Simulation summary

r2SCAN gives H<sub>i</sub> in anatase TiO<sub>2</sub> (charge +1) (remark: such values missed their lab check, which had only other elements) a mean initial-state Ti 2p binding energy shift of 2 atoms at 2.4 Å from the defect centre, relative to the pristine crystal of -0.03 eV, an initial-state ΔBE(Ti 2p) vs. defect-free crystal (single atom at r = 2.6 Å from defect center) of 0.15 eV, a mean initial-state Ti 2p binding energy shift of 2 atoms at 3.2 Å from the defect centre, relative to the pristine crystal of 0.05 eV and a mean initial-state Ti 2p binding energy shift of 2 atoms at 4.6 Å from the defect centre, relative to the pristine crystal of 0.14 eV.